{"compound": "CdTeMoO6", "space_group": "P2_12_12", "system": "same cell size and shape as CoTeMoO6", "method": "r2SCAN+rVV10", "average nearest-neighbor distance [Å]": 1.855, "⟨dNN⟩ (Cd site, 6-fold coordination) [Å]": 2.301}
{"compound": "VSn2Se6", "space_group": "C2/m", "system": "uniaxial strain ∥ [010]: +3%, transverse dimensions constant", "method": "r2SCAN+D3(BJ)", "average nearest-neighbor distance [Å]": 2.623, "min. V–1NN distance [Å]": 2.536, "longest V–X distance (X = first-shell neighbor) [Å]": 2.589}
{"compound": "Hg6S4SeTe", "space_group": "P3m1", "system": "uniaxial strain ∥ [11-20]: -3%, transverse dimensions constant", "method": "r2SCAN meta-GGA", "average nearest-neighbor distance [Å]": 2.574, "min. Se–1NN distance [Å]": 2.639, "longest Se–X distance (X = first-shell neighbor) [Å]": 2.662}
{"compound": "Rb2NaCoH6", "space_group": "P-3m1", "system": "+2.4% shear strain between [0001] and [1-100]", "method": "HSE06 hybrid DFT", "average nearest-neighbor distance [Å]": 1.884, "min. Rb–1NN distance [Å]": 2.811, "longest Rb–X distance (X = first-shell neighbor) [Å]": 3.014}